DFT results

We ran PET-OMat on Gd<sub>3</sub>Ni<sub>3</sub>Bi<sub>4</sub> intermetallic in I-43d (temperature: 1200) and found that its mean linear thermal expansion from 300 K to 1200 K in dynamics under a universal potential is 17.1 10⁻⁶/K and its largest less least expansion among the cell's axes, from 300 K to 1200 K, in dynamics under a universal potential is 0.0 10⁻⁶/K.